Calculated properties

compound, space group, case, theory, remark, E_f [eV]
Cu3Al, P21/m, "neutral Cu vacancy (V(Cu)) (next to 1 Al and 11 Cu), 32-atom cell, Cu-rich", r2SCAN, doubtful: it includes the strain energy of another functional's geometry, 1.13
GeSi9C4, Cm, "neutral C vacancy (V(C)) (site 4 of 4), 42-atom cell, from the pure elements", PBEsol, -, -0.08
cubic perovskite SrTiO3, -, "neutral antisite Ti on the Sr sublattice (Ti(Sr)), 40-atom cell, from the pure elements", rSCAN, doubtful: it includes the strain energy of another functional's geometry, 4.44
SnGe3, P3m1, "neutral H interstitial, 32-atom cell, Ge-rich", PBE, -, 1.02
Mg2AlN2I, I-4m2, "neutral N vacancy (V(N)), 30-atom cell, from the pure elements", PBEsol, -, 3.56
quaternary Heusler VFeCoAl, F-43m, "neutral Co vacancy (Vac(Co)), 32-atom cell, from the pure elements", MACE-MPA-0 (machine-learned potential), -, 1.43
D022 ZrAl3, -, "neutral antisite Al on the Zr sublattice (Al(Zr)), 36-atom cell, Al-rich", MACE-MPA-0 (machine-learned potential), -, 0.83
Pb6S5Se, P-3m1, "neutral antisite Se on the S sublattice (Se(S)) (site 2 of 3), 36-atom cell, from the pure elements", LDA, -, 0.23
SnSiO4, P-421m, "neutral O vacancy (V(O)) (3-fold site), 24-atom cell, from the pure elements", PBE, doubtful: it includes the strain energy of another functional's geometry, 3.62
KLaC4, C2, "neutral La vacancy, 24-atom cell, from the pure elements", PBE, doubtful: it includes the strain energy of another functional's geometry, 5.58
MgTe, P6422, "neutral Mg vacancy (V(Mg)), 24-atom cell, Mg-rich", r2SCAN, -, 3.78
GaAlN2, R3m, "neutral N vacancy (V(N)) (next to 3 Al and 1 Ga), 28-atom cell, from the pure elements", PBEsol, -, 5.30
HfTiO4, Pmc21, "neutral Cu interstitial (Cu(i)), 24-atom cell, from the pure elements", PBEsol, -, 2.30
InAl3N4, P3m1, "neutral N vacancy (V(N)) (site 3 of 4), 32-atom cell, from the pure elements", PBE, doubtful: it includes the strain energy of another functional's geometry, 5.18
sulvanite-type Cu3TaS4, -, "neutral antisite S on the Cu sublattice (S(Cu)), 32-atom cell, from the pure elements", r2SCAN, doubtful: it includes the strain energy of another functional's geometry, 1.58
Ge3Si5, Pmm2, "neutral Ge vacancy (V(Ge)) (site 3 of 3), 32-atom cell, Ge-rich", PBEsol, -, 3.27
Al6PAs5, P3m1, "neutral Al vacancy (V(Al)) (site 1 of 6), 36-atom cell, from the pure elements", PBE+D3, doubtful: it includes the strain energy of another functional's geometry, 3.62
Ge2SiN4, Imma, "neutral Ge vacancy (V(Ge)) (4-fold site), 28-atom cell, from the pure elements", PET-OMat-S (machine-learned potential), -, 7.00
InGaAl4N6, P3m1, "neutral antisite In on the Al sublattice (In(Al)) (site 1 of 4), 36-atom cell, from the pure elements", PBEsol, -, 3.13
CaCN2, R-3m, "neutral C vacancy (V(C)), 52-atom cell, from the pure elements", r2SCAN+rVV10, doubtful: it includes the strain energy of another functional's geometry, 3.44
TaWMo2Se8, Pmm2, "neutral Se vacancy (V(Se)) (next to 2 Mo and 1 Ta), 24-atom cell, from the pure elements", PBE+D3(BJ), -, 2.90
luzonite-type Ga3InP4, -, "neutral O interstitial (O(i)), 32-atom cell, from the pure elements", PBEsol, -, -1.35
HfSTe, P3m1, "neutral Te vacancy (V(Te)) (site 4 of 4), 36-atom cell, from the pure elements", PBEsol, doubtful: it includes the strain energy of another functional's geometry, 2.45
MoN, P63/mmc, "neutral N interstitial, 32-atom cell, N-rich", PET-OMAD-S (machine-learned potential), -, 2.62
SnGe3S2Se2, Pm, "neutral Sn vacancy (V(Sn)), 32-atom cell, from the pure elements", r2SCAN+rVV10, doubtful: it includes the strain energy of another functional's geometry, 2.29
Li2GaAlGe2, R3m, "neutral Ga interstitial, 24-atom cell, from the pure elements", PBE, doubtful, 1.42
LaOI, P4/nmm, "neutral H interstitial (H(i)), 24-atom cell, from the pure elements", r2SCAN+D4, doubtful: it includes the strain energy of another functional's geometry, 3.13
Zr2Ti3, Cm, "neutral antisite Zr on the Ti sublattice (Zr(Ti)) (site 4 of 6), 30-atom cell, Ti-rich", r2SCAN+rVV10, doubtful: it includes the strain energy of another functional's geometry, 0.05
CaMg14Nb, P-6m2, "neutral native Ca interstitial (Ca(i)), 48-atom cell, from the pure elements", LDA, doubtful: it includes the strain energy of another functional's geometry, 0.78
ZrMoN2, P-6m2, "neutral N vacancy (V(N)), 36-atom cell, from the pure elements", PBEsol, -, 3.16
Re3As2S3, P-62m, "neutral As-on-Re antisite, 24-atom cell, from the pure elements", PBEsol, -, 0.10
YTh3, Pm-3m, "neutral Y vacancy, 32-atom cell, Th-rich", r2SCAN, doubtful, 2.13